Simulation summary

LDA predicts that Ba2Cd2Au4ZnHg in C222 (remark: doubtful) has an electronic density of states near the Fermi level (within about 0.2 eV) of 0.476 states/eV per atom.

SevenNet-l3i5 (machine-learned potential) predicts that Nb6RhAu in Pm-3 (remark: without LO-TO splitting) has a highest phonon wavenumber at q = 0 (without LO–TO splitting) of 244 cm^-1.

HSE06 gives VNb2C2 in Immm an electronic density of states near the Fermi level (within about 0.2 eV) of 0.308 states/eV per atom.

rVV10 predicts that Cd3GeI8 in R-3m (under biaxial strain of +0.5% in the (0001) plane) (remark: without LO-TO splitting) has a highest phonon wavenumber at q = 0 (without LO–TO splitting) of 141 cm^-1.

HSE06 gives Li2SrGeS4 in I-42m a computed minimum direct band gap of 3.286 eV. As measured, it has a band gap of 3.75 eV (tetragonal).

PBEsol predicts that Na3NbS2Se2 in Fmm2 has a transverse sound velocity vt of the polycrystalline aggregate of 1.583 km s⁻¹ and a Debye temperature derived from elastic moduli of 184.0 K.

HSE12s gives TaNiSi in F-43m (under 5 GPa pressure) (remark: without LO-TO splitting) a highest phonon wavenumber at q = 0 (without LO–TO splitting) of 328 cm^-1.

LDA gives Bi4As2Se3 in P-3m1 a computed minimum direct band gap of 0.343 eV.